Simulation summary

r2SCAN predicts that the Pd_Cu defect in stannite copper cadmium tin selenide (25% Pd-doped) has a lattice parameter along the a axis of 5.842 Å, a unit-cell edge length c of 11.68 Å, a mean distance between the dopant and its 4 nearest neighbours of 2.501 Å and a change in average atomic volume of 1.516 %.

r2SCAN gives the Zn_Al defect in magnesium aluminium oxide spinel (1-in-16 replacement) a lattice parameter along the a axis of 8.108 Å, a mean distance between the dopant and its 6 nearest neighbours of 2.035 Å and a change in average atomic volume of 0.868 %.